First-principles data

Sr2BiAlS5 in #36 | DFT-r2SCAN | square root of the per-axis mean-square displacement (MSD) of Sr at 0 K: 0.046 Å | square root of the per-axis mean-square displacement (MSD) of Bi at 0 K: 0.035 Å | square root of the per-axis mean-square displacement (MSD) of Al at 0 K: 0.052 Å | square root of the per-axis mean-square displacement (MSD) of S at 0 K: 0.055 Å
ordered AgTe0.5Se0.5S in #9 | r2SCAN+rVV10 | square root of the per-axis mean-square displacement (MSD) of Ag at 0 K: 0.057 Å | square root of the per-axis mean-square displacement (MSD) of Te at 0 K: 0.042 Å | square root of the per-axis mean-square displacement (MSD) of Se at 0 K: 0.048 Å | square root of the per-axis mean-square displacement (MSD) of S at 0 K: 0.059 Å